First-principles data

AgSbTe2 (Fd-3m) by r²SCAN+D4 -> calculated energy gap between occupied and unoccupied states 0.000 eV